First-principles data

At the PBEsol level, orthorhombic HfGe (space group Pnma) shows a cell volume per atom of 17.8 Å^3/atom.